[r2SCAN meta-GGA] Al1 Ta1 Zn2 (P4/mmm): volumetric mass density = 9.43 g/cm^3, decomposition energy (negative if stable) = 43 meV per atom, crystal binding energy relative to isolated atoms = 3.83 eV/atom, D(EF) = 0.20 per eV per atom
[r2SCAN meta-GGA] bismuth scandate (BiScO3) (R3c), (0001) face (remark: may be polar): surface energy σ = 1.27 J/m2
[r2SCAN+U] Li1 Mo1 O2 (Pmmn): FM stabilisation energy against the most favourable competing order = -161 meV per magnetic atom
[HSE06, as a correction to r2SCAN+rVV10] Ac4GaN5 (Cmc21), (100) surface, against: water (remark: about 0.8 eV more on a face of like energy): HSE06 ionization potential = 2.68 eV, EA (HSE06) = 1.14 eV